r2SCAN+U gives triclinic V2GaO5 (space group P-1) a volume increase of the Li-filled structure relative to the unfilled host of 2.6 %, an average Li intercalation voltage of 1.70 V, an energy of the Li-filled structure relative to competing phases of 52 meV per atom, an inserted Li per f.u. of 0.33 and a mean lithium binding energy at interstitial sites of 1.70 eV.